r²SCAN run on MgZn3Se4 (space group P-43m), Si on Se's site, an ordered alloy finished: QTAIM charge of the Si atom with the defect in the +4 charge state = 1.40 e, QTAIM charge of the Si atom with the defect in the +2 charge state = 0.64 e, QTAIM charge of the Si atom with the defect in the +1 charge state = -0.10 e, QTAIM charge of the Si atom with the defect in the -1 charge state = -0.60 e, QTAIM charge of the Si atom with the defect in the -2 charge state = -0.76 e